Crystal & System & Functional & Remark & Th interstitial(cy) migration barrier along [1$\bar{2}$1] [eV] \\
\hline
Th transport along the coincidence interface of Ir(111) with TaN(0001) of WC type, N-terminated & matched at 16:13 surface cells, rotated by 13.9°, TaN strained by 2.7% and 2.7% & RPBE & the same calculation in r2SCAN missed its lab check; an idealized interface & 2.79 \\